| Compound | Symmetry | System | Functional | Remark | Highest spin magnetic moment among all atomic sites [Bohr magnetons] | expt. |
|---|---|---|---|---|---|---|
| MnHfAs2O8 | #119 | - | r²SCAN+rVV10 | not the ground state | 4.423 | - |
| magnesium cobalt copper oxide (Mg2CoCu3O6) | #6 | - | HSE06 hybrid DFT | - | 2.633 | - |
| manganese(IV) chloride | #13 | - | r2SCAN meta-GGA | - | 2.828 | - |
| strontium manganese fluoride (SrMnF6) | #166 | (11-20) surface, 10.7 Å thick layer | HISS | - | 2.668 | - |
| rhombohedral lanthanum orthoferrite | #167 | - | HSE06 hybrid DFT | - | 4.250 | LaFeO3 (Pnma): ordered moment = 4.6 μB (for Fe) |
| Cu2MnSiSe4 | Pmn21 | - | rVV10+U | - | 4.524 | - |
| RuTlF6 | R-3m | (11-20) surface, 3.9 Å film | r2SCAN meta-GGA | - | 1.831 | - |
| MnBiS2Br | #12 | - | revTPSS | not the ground state | 4.374 | - |
| MnS | Cmc21 | - | DFT (PBEsol) | - | 3.803 | MnS (α, Fm-3m): ordered moment = 5 μB (for Mn, low temperature, neutron diffraction) |
| indium chromium oxide (InCrO2) | #166 | - | vdW-DF2 | doubtful: the moment doesn't fit the electron count, so bands are partly filled on this k-mesh | 2.770 | - |
| GeSi5 | #146 | neutral vacant germanium site (VGe) (site 2 of 2), 48 atoms/cell | DFT-LDA | - | 0.000 | - |
| RbKMn2Cl6 | Cmmm | - | DFT-LDA | - | 4.436 | - |